MoIr₂, slab cut parallel to the (001) plane, ~11 Å thick ({0001} of the parent hexagonal lattice), outermost Ir replaced by Rh
functional: HSE06
E_vac − EF: 4.73 eV

MgLa₂MnO₆ (11-20) in R-3, No. 148, 5.5 Å thick layer
functional: HISS
net magnetization: 0.30 μB/atom

Nb₆VPt (100) in I4/mmm, No. 139, 11.4 Å thick layer
functional: vdW-DF3-opt1
calculated band gap: 0.00 eV

Hf2TiInN in P4/mmm, W substituting for Ti, 1 in 6
functional: PET-OMAD-S (machine-learned potential)
substitution energy E_sub: 1.53 eV

In2ZrBr6 in R-3
functional: LDA
remark: doubtful: it includes the strain energy of another functional's geometry
formation enthalpy: -1.34 eV per atom

Y₂SiS in I4₁/amd, No. 141, Cl-on-S substitution, with 10% chlorine
functional: LDA
electronic density of states near the Fermi level (within about 0.4 eV): 0.242 states/eV per atom

Ti₅TaRu₆ in Immm, No. 71
functional: r2SCAN
formation enthalpy: -0.79 eV per atom

Pb2TeSe in Pmmm
functional: r2SCAN
formation enthalpy: -0.58 eV per atom

Ta₆SbAs₈P₃ in Cm, No. 8, dopants far apart
functional: PBEsol
electronic density of states near the Fermi level (within about 0.4 eV): 0.157 states/eV per atom

Cd₄Zn₆TeS₃Se₆ in Pm, No. 6
functional: Stillinger-Weber (force field)
atomic volume: 24.4 Å^3/atom

PdAl₂ in Fm-3m, No. 225, Sc-on-Al substitution, site fraction 1/16
functional: HSE06
remark: doubtful: it includes the strain energy of another functional's geometry
substitution energy E_sub: 0.07 eV

Hf₅NbIn₂ (100) in I4/mmm, No. 139, 6.5 Å thick layer
functional: HSE06
electronic density of states near the Fermi level (within about 0.2 eV): 0.767 states/eV per atom

Cs₂FeF₆ (11-20) in P-3m1, No. 164, 9.1 Å thick layer
functional: HSE06
ionization potential: 7.91 eV

Zr₃Ni₄Si₃Ge in Imm2, No. 44
functional: PBEsol
electronic density of states near the Fermi level (within about 0.4 eV): 0.410 states/eV per atom
formation energy referenced to the Immm phases of Zr₃Ni₄Ge₄ and Zr₃Ni₄Si₄: -12.50 meV per atom

ordered Na₀.₈Li₀.₂I in Immm, No. 71
functional: PBEsol
formation enthalpy: -1.40 eV per atom

V₂W₂CN₃ in Fmm2, No. 42, P-on-N substitution (next to 4 V and 2 W), site fraction 1/9
functional: PBEsol
substitution energy E_sub: 2.38 eV

CdHg₂STe₂ (100) in Cmc2₁, No. 36, 13.3 Å thick layer
functional: HSE06
ionization potential: 5.80 eV

Te₂P₂S in C2/m, No. 12
functional: LDA
atomic volume: 22.0 Å^3/atom

V₃Al in P4/mmm, No. 123, Ta-on-vanadium substitution (9-fold site), with 8.33% tantalum
functional: mTASK
electronic density of states near the Fermi level (within about 0.4 eV): 0.703 states/eV per atom

CsAsH in C2/m, (010) surface, 11.3 Å film
functional: r2SCAN
calculated band gap: 0.73 eV

CaMgIn (100) in P4/nmm, No. 129, 8.9 Å thick layer
functional: HSE06
remark: doubtful: it includes the strain energy of another functional's geometry
surface energy per unit area: 0.76 J/m^2

Tl₂LiAgBr₂Cl₂ in Pmm2, No. 25
functional: HSE06
formation enthalpy: -1.08 eV per atom

Ir3CuZn4 in I4/mmm
functional: LDA
electronic density of states near the Fermi level (within about 0.4 eV): 0.427 states/eV per atom

V₄W₅ in I4/mmm, No. 139
functional: r2SCAN
calculated band gap: 0.00 eV

TiSnPtS6 in R3, sheet, 1 layer
functional: mTASK
orientationally averaged effective hole mass (harmonic average): 0.565 m_0

TiNi₆Ge in P4/mmm, No. 123, neutral Ni monovacancy (next to 4 Ge and 8 Ni), 32-atom supercell, elemental reference states
functional: MS-B86bl
remark: doubtful: it includes the strain energy of another functional's geometry
formation energy E_f: 1.24 eV

TiPt₅ in P2/m, No. 10
functional: SCAN+rVV10
calculated band gap: 0.00 eV

Ru₂O₅ in C2/m, No. 12, neutral O monovacancy (site 2 of 3), 28-atom supercell, O-rich conditions
functional: MACE-MPA-0 (machine-learned potential)
formation energy E_f: 2.24 eV

MoOCl₄ (molybdenum(VI) tetrachloride oxide) in I4, No. 79, vanadium-on-Mo substitution, site fraction 1/4
functional: r2SCAN+D3(BJ)
lattice parameter along the a axis: 8.358 angstrom
cell parameter along the c axis: 4.032 angstrom
mean nearest-neighbor distance dNN of the dopant site: 1.583 angstrom
atomic volume change ΔΩ/Ω0: 0.582 %

baddeleyite-type scandium oxyfluoride
functional: HSE03
calculated band gap: 6.07 eV

Pb₃Sn₃S₄Se₂ in P-1, No. 2, Al-on-Sn substitution (next to 3 S and 3 Se), site fraction 1/9
functional: rSCAN
calculated energy separation between the highest filled and lowest empty states: 0.000 eV

PdInPb in Ima2, No. 46
functional: r2SCAN
formation enthalpy: -0.33 eV per atom